Calculated properties

compound	symmetry	theory	ΔE relative to the R3m configuration [meV/atom]
Na₃LiBrCl₃	Ima2	DFT (PBE)	0.771